## NdCrOS2 (space group C2/m)
r²SCAN results
remark: may be too low, without LO-TO splitting
phonon cut-off frequency ν<sub>max</sub>: 573 cm⁻¹

## NaLiTe (space group Pnma)
r2SCAN+rVV10 results
phonon cut-off frequency ν<sub>max</sub>: 348 cm⁻¹
highest longitudinal-optic mode frequency at the Brillouin zone centre: 345 cm⁻¹
centroid of the phonon DOS: 171 cm⁻¹
Debye temperature from the mean phonon frequency: 328 K
largest gap in the vibrational density of states (VDOS): 80 cm⁻¹
zero-point vibrational energy (ZPVE): 31.8 meV atom⁻¹

## Heusler Ni2ZrIn (space group Fm-3m)
r²SCAN results
phonon cut-off frequency ν<sub>max</sub>: 212 cm⁻¹
centroid of the phonon DOS: 142 cm⁻¹
Debye temperature from the mean phonon frequency: 271 K
largest gap in the vibrational density of states (VDOS): 0 cm⁻¹
zero-point vibrational energy (ZPVE): 26.3 meV atom⁻¹
specific heat at constant volume at 298 K: 0.296 J/g·K

## Cs2MnF6 (space group Fm-3m)
r2SCAN+U results
phonon cut-off frequency ν<sub>max</sub>: 656 cm⁻¹
highest longitudinal-optic mode frequency at the Brillouin zone centre: 654 cm⁻¹
centroid of the phonon DOS: 254 cm⁻¹
Debye temperature from the mean phonon frequency: 486 K
largest gap in the vibrational density of states (VDOS): 161 cm⁻¹
zero-point vibrational energy (ZPVE): 47.2 meV atom⁻¹

## elpasolite K<sub>2</sub>NaCrF<sub>6</sub>
r2SCAN+U results
remark: has imaginary modes
phonon cut-off frequency ν<sub>max</sub>: 612 cm⁻¹
highest longitudinal-optic mode frequency at the Brillouin zone centre: 611 cm⁻¹

## barium pyroborate (space group P2<sub>1</sub>/c)
r²SCAN results
phonon cut-off frequency ν<sub>max</sub>: 1471 cm⁻¹
highest longitudinal-optic mode frequency at the Brillouin zone centre: 1471 cm⁻¹
centroid of the phonon DOS: 470 cm⁻¹
Debye temperature from the mean phonon frequency: 901 K
largest gap in the vibrational density of states (VDOS): 219 cm⁻¹
zero-point vibrational energy (ZPVE): 87.4 meV atom⁻¹

## AgMgPO<sub>4</sub> (space group I-4)
r²SCAN results
phonon cut-off frequency ν<sub>max</sub>: 1110 cm⁻¹
highest longitudinal-optic mode frequency at the Brillouin zone centre: 1110 cm⁻¹
centroid of the phonon DOS: 438 cm⁻¹
Debye temperature from the mean phonon frequency: 840 K
largest gap in the vibrational density of states (VDOS): 332 cm⁻¹
zero-point vibrational energy (ZPVE): 81.5 meV atom⁻¹

## RbBi<sub>3</sub>S<sub>5</sub> (space group Pnma)
r2SCAN+rVV10 results
phonon cut-off frequency ν<sub>max</sub>: 316 cm⁻¹
centroid of the phonon DOS: 140 cm⁻¹
Debye temperature from the mean phonon frequency: 268 K
largest gap in the vibrational density of states (VDOS): 0 cm⁻¹
zero-point vibrational energy (ZPVE): 26.0 meV atom⁻¹
specific heat at constant volume at 298 K: 0.245 J/g·K

## ZnIrTaO6 (space group P42nm)
r²SCAN results
phonon cut-off frequency ν<sub>max</sub>: 837 cm⁻¹
centroid of the phonon DOS: 363 cm⁻¹
Debye temperature from the mean phonon frequency: 697 K
largest gap in the vibrational density of states (VDOS): 52 cm⁻¹
zero-point vibrational energy (ZPVE): 67.5 meV atom⁻¹
specific heat at constant volume at 298 K: 0.318 J/g·K

## zirconium hydrogen phosphate (space group I4<sub>1</sub>cd)
r²SCAN results
phonon cut-off frequency ν<sub>max</sub>: 3633 cm⁻¹
centroid of the phonon DOS: 676 cm⁻¹
Debye temperature from the mean phonon frequency: 1297 K
largest gap in the vibrational density of states (VDOS): 2304 cm⁻¹
zero-point vibrational energy (ZPVE): 125.7 meV atom⁻¹
specific heat at constant volume at 298 K: 0.683 J/g·K

## LiNdP<sub>4</sub>N<sub>8</sub> (space group Pnma)
r²SCAN results
phonon cut-off frequency ν<sub>max</sub>: 1266 cm⁻¹
highest longitudinal-optic mode frequency at the Brillouin zone centre: 1266 cm⁻¹
centroid of the phonon DOS: 581 cm⁻¹
Debye temperature from the mean phonon frequency: 1115 K
largest gap in the vibrational density of states (VDOS): 13 cm⁻¹
zero-point vibrational energy (ZPVE): 108.1 meV atom⁻¹

## Ba<sub>3</sub>Hf<sub>2</sub>O<sub>7</sub> (space group I4/mmm)
r²SCAN results
phonon cut-off frequency ν<sub>max</sub>: 798 cm⁻¹
highest longitudinal-optic mode frequency at the Brillouin zone centre: 685 cm⁻¹
centroid of the phonon DOS: 265 cm⁻¹
Debye temperature from the mean phonon frequency: 508 K
largest gap in the vibrational density of states (VDOS): 20 cm⁻¹
zero-point vibrational energy (ZPVE): 49.2 meV atom⁻¹

## YBiO4 (space group C2/c)
r²SCAN results
phonon cut-off frequency ν<sub>max</sub>: 665 cm⁻¹
highest longitudinal-optic mode frequency at the Brillouin zone centre: 651 cm⁻¹
centroid of the phonon DOS: 326 cm⁻¹
Debye temperature from the mean phonon frequency: 626 K
largest gap in the vibrational density of states (VDOS): 0 cm⁻¹
zero-point vibrational energy (ZPVE): 60.7 meV atom⁻¹

## Ca<sub>2</sub>MgF<sub>6</sub> (space group P4<sub>2</sub>/mnm)
r²SCAN results
phonon cut-off frequency ν<sub>max</sub>: 545 cm⁻¹
highest longitudinal-optic mode frequency at the Brillouin zone centre: 545 cm⁻¹
centroid of the phonon DOS: 270 cm⁻¹
Debye temperature from the mean phonon frequency: 517 K
largest gap in the vibrational density of states (VDOS): 0 cm⁻¹
zero-point vibrational energy (ZPVE): 50.1 meV atom⁻¹

## Pb<sub>2</sub>OF<sub>2</sub> (space group P4<sub>2</sub>/nmc)
r²SCAN results
phonon cut-off frequency ν<sub>max</sub>: 495 cm⁻¹
highest longitudinal-optic mode frequency at the Brillouin zone centre: 494 cm⁻¹
centroid of the phonon DOS: 178 cm⁻¹
Debye temperature from the mean phonon frequency: 342 K
largest gap in the vibrational density of states (VDOS): 0 cm⁻¹
zero-point vibrational energy (ZPVE): 33.2 meV atom⁻¹

## Cu2HgSnTe2S2 (space group C2, No. 5)
r2SCAN+rVV10 results
remark: may be too low, without LO-TO splitting
phonon cut-off frequency ν<sub>max</sub>: 321 cm⁻¹